Formula & Case & Functional & Remark & log10(k$_{rev}$/s⁻¹) at 300 °C, per site at unit coverages \\
\hline
Si$_{3}$H$_{8}$* → SiH$_{3}$SiH$_{2}$SiH$_{2}$* + H* step on Co/Si-terminated CoSi(100) carrying 3.2 preadsorbed N,N'-dimethylacetamidinate (Me-amd) ligands per nm² & 1.56 nm² cell, Me-amd: N,N'-dimethylacetamidinate & harmonic transition-state theory on r2SCAN+rVV10//rev-vdW-DF2 & the same calculation in rev-vdW-DF2 missed its lab check on clean surfaces' barriers; the layer rearranges into a lower form than its reference; the layer has a lower arrangement that the search missed; the slab's lower magnetic state isn't used & 5.4 \\
the reaction chd* → cyclo[CH2CHCHCHCHCH]* + H* on Rh(111) precovered with 7.9 CO per nm² & 1.01 nm² cell, chd: 1,3-cyclohexadiene & harmonic transition-state theory on RPBE//rev-vdW-DF2 & - & 8.4 \\